Calculated properties

A nanosheet of orthorhombic GaSF in Pnnm (3-layer stack) was studied in rVV10 (remark: doubtful), where its directionally averaged hole effective mass (harmonic mean) equals 3.759 m₀.